monoclinic HfO2 in #14, W-Lu pair (WHf–LuHf), charge -1, spin 1, about C1 symmetry, nucleus: Hf with 7 O at 2.00 to 2.28 Å, 3.39 Å from the atom with the most spin | PBEsol on HSE06 geometries | Voronoi atomic spin population ρ: 0.019 electrons